First-principles data

According to PBEsol, a Nb dopant on a Sc site in ScCu<sub>5</sub>Sn<sub>2</sub> (P4/mmm) (1 in 4) has an electronic DOS in a window of about ±0.4 eV centered on the Fermi energy of 0.308 states/eV per atom. At the vdW-DF level, neutral O in an interstitial position in Mg<sub>5</sub>Zn<sub>2</sub>In (Fmmm) (32-atom cell) shows an electronic DOS in a window of about ±0.4 eV centered on the Fermi energy of 0.362 states/eV per atom. According to HSEsol, a neutral Nb vacancy (site 3 of 3) in TiNb5Mo6 (Immm) (24-atom cell) has an electronic DOS in a window of about ±0.4 eV centered on the Fermi energy of 0.793 states/eV per atom. According to HSEsol, Y<sub>3</sub>Ag<sub>3</sub>Si<sub>2</sub>Ge (P31m) has an electronic DOS in a window of about ±0.4 eV centered on the Fermi energy of 0.112 states/eV per atom. At the v2-sregTM level, Bi substituting for Al in NiAs-type AlAs (P63/mmc) (6.25% Bi) shows an electronic DOS in a window of about ±0.4 eV centered on the Fermi energy of 0.221 states/eV per atom. According to MS0, a Fe dopant on a Zr site in AlB2-type zirconium diboride (1 in 8) has an electronic DOS in a window of about ±0.4 eV centered on the Fermi energy of 0.157 states/eV per atom, a degree of spin polarisation around E<sub>F</sub> of 2.74 %, a M<sub>tot</sub> per cell of 3.089 μ_B and a max. atomic spin moment m<sub>s</sub> of 2.907 μ_B. At the vdW-DF-cx level, IrO2 (Pa-3) shows an electronic DOS in a window of about ±0.4 eV centered on the Fermi energy of 0.612 states/eV per atom. At the BEEF-vdW level, a Fe dopant on a Cr site (site 2 of 5) in Nb<sub>3</sub>Cr<sub>5</sub>N<sub>4</sub> (P4mm) (1 in 20) (remark: doubtful) shows an electronic DOS in a window of about ±0.4 eV centered on the Fermi energy of 0.437 states/eV per atom, a degree of spin polarisation around E<sub>F</sub> of 2.23 %, a M<sub>tot</sub> per cell of 7.889 μ_B and a max. atomic spin moment m<sub>s</sub> of 2.441 μ_B. According to r2SCAN+SOC, La<sub>2</sub>Ag<sub>3</sub>GaAl<sub>4</sub> (P-4m2) has an electronic DOS in a window of about ±0.4 eV centered on the Fermi energy of 0.447 states/eV per atom. According to PBEsol, the neutral N vacancy (site 2 of 2) in Hf<sub>8</sub>C<sub>3</sub>N<sub>3</sub>S<sub>2</sub> (P-3m1) (48-atom cell) has an electronic DOS in a window of about ±0.4 eV centered on the Fermi energy of 0.308 states/eV per atom. At the PBEsol level, the neutral Al vacancy in Sr<sub>2</sub>Au<sub>2</sub>Al (C2/m) (30-atom cell) shows an electronic DOS in a window of about ±0.4 eV centered on the Fermi energy of 0.615 states/eV per atom. At the r2SCAN level, Nb5Se4 (I4/m) shows an electronic DOS in a window of about ±0.4 eV centered on the Fermi energy of 0.521 states/eV per atom. At the HSE06 level, an Y dopant on a La site in LaRh<sub>2</sub>PtB (P2/m) (1 in 6) shows an electronic DOS in a window of about ±0.4 eV centered on the Fermi energy of 0.138 states/eV per atom. According to rMS-RPBEl, a neutral Pd-on-Sc antisite in Mg2Sc2Pd (I4/mmm) (25-atom cell) (remark: doubtful: the average over energy may be far from the value at the Fermi level itself, and can even change the other way) has an electronic DOS in a window of about ±0.4 eV centered on the Fermi energy of 0.630 states/eV per atom. At the BEEF-vdW level, a Pb dopant on a Ti site (6-fold site) in Ti<sub>3</sub>AlC<sub>2</sub> (titanium aluminum carbide 312) (P6<sub>3</sub>/mmc) (1 in 24) shows an electronic DOS in a window of about ±0.4 eV centered on the Fermi energy of 0.320 states/eV per atom. According to v2-sregTM, Sb<sub>2</sub>Ga<sub>2</sub>STe<sub>3</sub>Se<sub>2</sub> (Cm) has an electronic DOS in a window of about ±0.4 eV centered on the Fermi energy of 0.168 states/eV per atom. According to r2SCAN, a Tl dopant on a Ga site in Co<sub>2</sub>Ga<sub>2</sub>Ge (P-3m1) (1 in 12) has an electronic DOS in a window of about ±0.4 eV centered on the Fermi energy of 0.632 states/eV per atom. At the HISS level, RuCo<sub>5</sub>Cu<sub>2</sub> (P-6m2) shows an electronic DOS in a window of about ±0.4 eV centered on the Fermi energy of 0.382 states/eV per atom, a degree of spin polarisation around E<sub>F</sub> of -41.68 % and a max. atomic spin moment m<sub>s</sub> of 2.030 μ_B. At the HISS level, Sr2AuZn4Sn3 (C222) shows an electronic DOS in a window of about ±0.4 eV centered on the Fermi energy of 0.252 states/eV per atom. According to HSE06, a Ga dopant on a Fe site in Hf<sub>3</sub>FeN (Cmcm) (1 in 6) has an electronic DOS in a window of about ±0.4 eV centered on the Fermi energy of 0.372 states/eV per atom. According to HISS, Sn substituting for Al (site 3 of 3) in Ca2MgAu3Al4 (C222) (1 in 12) has an electronic DOS in a window of about ±0.4 eV centered on the Fermi energy of 0.410 states/eV per atom. According to HISS, an Au dopant on a Cu site (site 2 of 3) in MoCu<sub>5</sub> (P4/mmm) (1 in 45) (remark: doubtful) has an electronic DOS in a window of about ±0.4 eV centered on the Fermi energy of 0.374 states/eV per atom. According to r2SCAN, NiCu<sub>3</sub> (C2/m) (remark: doubtful: the average over energy may be far from the value at the Fermi level itself, and can even change the other way) has an electronic DOS in a window of about ±0.4 eV centered on the Fermi energy of 0.472 states/eV per atom. At the r2SCAN+D3(BJ) level, a neutral In vacancy (site 3 of 5) in La2CuIn7 (P4mm) (30-atom cell) shows an electronic DOS in a window of about ±0.4 eV centered on the Fermi energy of 0.358 states/eV per atom. At the PBEsol level, TiTa<sub>2</sub>NbMo<sub>4</sub> (R-3m) shows an electronic DOS in a window of about ±0.4 eV centered on the Fermi energy of 0.961 states/eV per atom. At the r2SCAN+rVV10 level, a neutral Mn-on-Co antisite in MnFe4Co (P3m1) (54-atom cell) shows an electronic DOS in a window of about ±0.4 eV centered on the Fermi energy of 1.245 states/eV per atom. At the LDA level, a neutral Al-on-Zn antisite defect in Ca<sub>4</sub>ZnAl (P4/mmm) (24-atom cell) shows an electronic DOS in a window of about ±0.4 eV centered on the Fermi energy of 0.745 states/eV per atom. According to HSE06, a Se dopant on a Br site in WOBr<sub>2</sub>I<sub>2</sub> (C2/m) (1 in 10) has an electronic DOS in a window of about ±0.4 eV centered on the Fermi energy of 0.178 states/eV per atom. According to HSE03, Ta<sub>4</sub>Mo<sub>4</sub>S<sub>2</sub>Se<sub>13</sub>I (Cm) has an electronic DOS in a window of about ±0.4 eV centered on the Fermi energy of 0.350 states/eV per atom. At the r2SCAN+rVV10 level, a Ta dopant on a W site in ω-tungsten diboride (1 in 16) shows an electronic DOS in a window of about ±0.4 eV centered on the Fermi energy of 0.249 states/eV per atom. According to r2SCAN, a Bi dopant on a Te site in PdTe (palladium monotelluride) (R3m) (16.7% Bi) has an electronic DOS in a window of about ±0.4 eV centered on the Fermi energy of 0.376 states/eV per atom. At the PBEsol level, the neutral Ti vacancy in Zr<sub>2</sub>TiAl<sub>3</sub> (P6<sub>3</sub>/mmc) (36-atom cell) (remark: doubtful: the average over energy may be far from the value at the Fermi level itself, and can even change the other way) shows an electronic DOS in a window of about ±0.4 eV centered on the Fermi energy of 0.871 states/eV per atom.